DFT results

wurtzite AlN [P63mc], Be on Al's site next to a vacancy of Al, net spin 2 μB at charge +2 and 1 μB at charge +1 by r²SCAN (remark: the same atoms are lower as another defect; such values missed their lab check) => Franck–Condon relaxation energy in charge state +2 after a vertical transition from charge state +1 0.57 eV, dimensionless Huang–Rhys coupling constant S for the defect relaxing in charge state +2 from its charge +1 geometry 8.5, effective phonon energy ħΩ in charge state +2, along the +2/+1 configuration coordinate 54 meV, Franck–Condon relaxation energy in charge state +1 after a vertical transition from charge state +2 0.56 eV, dimensionless Huang–Rhys coupling constant S for the defect relaxing in charge state +1 from its charge +2 geometry 8.5, effective phonon energy ħΩ in charge state +1, along the +2/+1 configuration coordinate 54 meV
IGZO [P2/m], silicon–vacancy defect pair (SiGa–VO), cations ordered, O site, first shell of 1 Ga + 3 In with mean distance 2.15 Å, m_tot = 1 μB at q = +2 and 0 μB at q = +1, metastable (not lowest-energy) state at q = +1 by HISS (remark: one charge is never the lowest (negative U); the pair isn't bound at some charges; such values missed their lab check) => Franck–Condon relaxation energy in charge state +2 after a vertical transition from charge state +1 1.16 eV, dimensionless Huang–Rhys coupling constant S for the defect relaxing in charge state +2 from its charge +1 geometry 48, effective phonon energy ħΩ in charge state +2, along the +2/+1 configuration coordinate 20 meV, Franck–Condon relaxation energy in charge state +1 after a vertical transition from charge state +2 0.83 eV, dimensionless Huang–Rhys coupling constant S for the defect relaxing in charge state +1 from its charge +2 geometry 31, effective phonon energy ħΩ in charge state +1, along the +2/+1 configuration coordinate 21 meV